rutile (TiO2), pair made of the H interstitial and the H interstitial, charge 0, spin 1, about C1 symmetry, nucleus: Ti with 6 O at 1.99 to 2.04 Å, 7.49 Å from the atom with the most spin by DD-PBE0 on HSE06 geometries (remark: not checked against measurements) => CQ(⁴⁷Ti) 21.1 MHz